Calculated properties

When Sc3RuRh2Ga3 [P-62m] is calculated with BEEF-vdW, the electronic density of states near the Fermi level (within about 0.2 eV) is 0.767 states/eV per atom.